Calculated properties

Calculations on As_Si at the Pt₂Si(001)/Si(001) interface (0.84×10¹⁴ cm⁻²) with DFT-r2SCAN (remark: the Fermi level reaches a band edge; an idealized interface; this method failed its lab check) yield a ΔSBH for electrons (doped − undoped) of -0.21 eV.